First-principles data

At the r2SCAN meta-GGA level, Y₆Ag₅Tl (space group No. 65) shows an incompressibility of 71 GPa.